Compound, Symmetry, System, Method, Remark, Result, expt.
Ge3AsP2, C2/m, "aluminum-on-germanium substitution (Al_Ge) (next to 1 Ge and 3 P), 1 in every 18 substituted", r2SCAN+D3(BJ), -, lattice constant a 15.49 Å; lattice constant b 3.687 Å; lattice constant c 9.492 Å; mean distance from the doped site to its 4 nearest neighbours 2.392 Å; change in volume per atom -2.255 %, -
GaMnLa3Se7, P63, "chlorine-on-selenium substitution (Cl_Se) (site 2 of 3), 1 in every 28 substituted", r2SCAN, not the ground state, lattice constant a 10.70 Å; lattice constant c 6.280 Å; mean distance from the doped site to its nearest neighbour 2.500 Å; change in volume per atom -0.969 %, -
Na6OTe2, P-3m1, -, HSE06, -, lattice constant a 6.822 Å; lattice constant c 5.207 Å; density 3.238 g/cm³; mean distance to the nearest neighbour 2.489 Å; shortest distance between two atoms 2.269 Å, -
Zn3MgSi2O8, C2, -, r2SCAN, -, lattice constant a 9.558 Å; lattice constant b 6.962 Å; lattice constant c 6.477 Å, -
monoclinic ZrO2, P21/c, "Ru substituting for Zr, 6.25% Ru", HSE06, -, lattice constant a 5.139 Å; lattice constant b 5.166 Å; lattice constant c 5.334 Å; mean distance from the doped site to its 7 nearest neighbours 2.141 Å; change in volume per atom -0.453 %, -
BaPb3, -, "(0001) film, about 14 Å thick", PBEsol, -, lattice constant a 7.275 Å; mean distance to the nearest neighbour 3.367 Å; height between the outermost atoms 11.16 Å, -
AlZn3Ag4Ca2, C222, "cadmium-on-zinc substitution (Cd_Zn) (8-fold site), 1 in every 9 substituted", r2SCAN, -, lattice constant a 5.935 Å; lattice constant b 5.974 Å; lattice constant c 11.56 Å; mean distance from the doped site to its 8 nearest neighbours 2.881 Å; change in volume per atom 1.315 %, -
Al3Ga4P7, Imm2, -, r2SCAN, -, lattice constant a 3.865 Å; lattice constant b 27.05 Å; lattice constant c 5.462 Å, -
Ga5InAs3Sb3, Cm, "mercury-on-gallium substitution (Hg_Ga) (site 4 of 5), 5% Hg doping", r2SCAN, -, lattice constant a 21.91 Å; lattice constant b 4.221 Å; lattice constant c 7.361 Å; mean distance from the doped site to its 4 nearest neighbours 2.711 Å; change in volume per atom 0.545 %, -
Sc2In3Ga3N8, P3m1, "Si substituting for Ga (site 1 of 3), 1 in 12", r2SCAN, -, lattice constant a 3.395 Å; lattice constant c 21.91 Å; mean distance from the doped site to its 4 nearest neighbours 1.833 Å; change in volume per atom -0.218 %, -
ZrY2CaAs4, P2/m, "silicon-on-arsenic substitution (Si_As) (next to 1 Ca, 3 Y and 2 Zr), 1 in every 16 substituted", r2SCAN, -, lattice constant a 7.003 Å; lattice constant b 4.055 Å; lattice constant c 7.080 Å; mean distance from the doped site to its 6 nearest neighbours 2.864 Å; change in volume per atom 0.096 %, -
Nb2O5, C2/m, "calcium-on-niobium substitution (Ca_Nb), 1 in every 8 substituted", HSE06, -, lattice constant a 9.560 Å; lattice constant b 6.555 Å; lattice constant c 7.000 Å; mean distance from the doped site to its 5 nearest neighbours 2.269 Å; change in volume per atom 19.71 %, -
FrHPo, Amm2, "sulfur-on-polonium substitution (S_Po), 1 in every 12 substituted", r2SCAN, -, lattice constant a 6.516 Å; lattice constant b 6.363 Å; lattice constant c 11.12 Å; mean distance from the doped site to its 4 nearest neighbours 3.323 Å; change in volume per atom -2.830 %, -
Al2CuIr, Fm-3m, "lead-on-aluminum substitution (Pb_Al), 1 in every 16 substituted", r2SCAN, -, lattice constant a 6.028 Å; mean distance from the doped site to its 8 nearest neighbours 2.736 Å; change in volume per atom 2.861 %, -
orthorhombic VCaO3, -, "gold-on-vanadium substitution (Au_V), 1 in every 8 substituted", r2SCAN, -, lattice constant a 5.409 Å; lattice constant b 7.660 Å; lattice constant c 5.362 Å; mean distance from the doped site to its 6 nearest neighbours 2.250 Å; change in volume per atom 5.107 %, -
AlN, Fm-3m, -, HSE06, -, lattice constant a 4.031 Å; density 4.158 g/cm³; mean distance to the nearest neighbour 2.015 Å; mean distance from Al to its 6 nearest neighbours 2.015 Å, "a = 4.04 Å (rocksalt); AlN (wurtzite, P63mc): density = 3.3 g/cm³ (298 K)"
Y5Ir2Ga, Fmmm, "La substituting for Y (3-fold site), 1 in 20", r2SCAN, -, lattice constant a 10.88 Å; lattice constant b 10.91 Å; lattice constant c 13.36 Å; mean distance from the doped site to its 3 nearest neighbours 2.966 Å; change in volume per atom 0.812 %, -
Ag2SiS3, P21/c, "selenium-on-sulfur substitution (Se_S) (site 3 of 3), 1 in every 12 substituted", HSE06, -, lattice constant a 6.760 Å; lattice constant b 6.709 Å; lattice constant c 13.54 Å; mean distance from the doped site to its nearest neighbour 2.242 Å; change in volume per atom 1.332 %, -
InCu3, Immm, -, PBEsol, -, lattice constant a 4.244 Å; lattice constant b 4.250 Å; lattice constant c 6.044 Å; density 9.305 g/cm³; mean distance to the nearest neighbour 2.604 Å; mean distance from In to its 8 nearest neighbours 2.606 Å, -
Cr2Rh3, I4/mmm, -, r2SCAN, -, lattice constant a 2.650 Å; lattice constant c 18.27 Å, -
Y3RhAl3Sn2, P-62m, -, r2SCAN, -, lattice constant a 7.220 Å; lattice constant c 4.341 Å; density 5.830 g/cm³; mean distance to the nearest neighbour 2.794 Å; shortest distance between two atoms 2.686 Å, -
W13TaTi4, P3m1, short dopant–dopant distance, r2SCAN, -, lattice constant a 8.984 Å; lattice constant c 8.207 Å; shortest distance between the two Ta atoms 2.738 Å, -
Ti3Sr4O10, I4/mmm, "zirconium-on-strontium substitution (Zr_Sr) (9-fold site), 25% Zr doping", r2SCAN, -, lattice constant a 3.908 Å; lattice constant c 27.61 Å; mean distance from the doped site to its 9 nearest neighbours 2.478 Å; change in volume per atom -1.766 %, -
NiAs-type CoSb, P63/mmc, -, r2SCAN, -, lattice constant a 3.847 Å; lattice constant c 5.156 Å; density 9.080 g/cm³; mean distance to the nearest neighbour 2.568 Å; shortest distance between two atoms 2.568 Å, "a = 3.87, c = 5.19 Å (NiAs type), density = 8.8 g/cm³"
Cd4HgZnS6, P3m1, -, r2SCAN, -, lattice constant a 4.100 Å; lattice constant c 20.20 Å, -
GaIn3PSb3, R3m, -, r2SCAN, -, lattice constant a 4.447 Å; lattice constant c 43.70 Å, -
Nb2F5, Im-3m, -, r2SCAN, -, lattice constant a 8.197 Å, a = 8.19 Å (X-ray diffraction)
PdAu5, P2/m, -, PBEsol, "doubtful: the k-mesh, or the interpolation on it, may be too coarse", lattice constant a 4.080 Å; lattice constant b 4.006 Å; lattice constant c 6.387 Å; mean distance to the nearest neighbour 2.831 Å, -
Al3Mo5, C2/c, -, PBEsol, -, lattice constant a 11.04 Å; lattice constant b 9.868 Å; lattice constant c 4.944 Å, -
CaCrO3, -, "(001) film, about 8 Å thick", PBEsol, not the ground state, lattice constant a 5.305 Å; lattice constant b 7.405 Å; mean distance to the nearest neighbour 1.918 Å; height between the outermost atoms 7.216 Å, -
Ga2S2Te, I41md, "phosphorus-on-gallium substitution (P_Ga), 1 in every 12 substituted", HSE06, -, lattice constant a 7.204 Å; lattice constant c 10.35 Å; mean distance from the doped site to its 4 nearest neighbours 2.517 Å; change in volume per atom 1.684 %, -
Pt2Se3Te, P2/m, -, r2SCAN+rVV10, -, lattice constant a 6.599 Å; lattice constant b 3.813 Å; lattice constant c 10.52 Å, -